DFT results

| Formula | Symmetry | Case | Functional | Cell volume per atom [Å³ per atom] |
|---|---|---|---|---|
| tetragonal As₂CsMg₄P | P4/mmm | at 1.5 GPa | r2SCAN+D3(BJ) | 24.6 |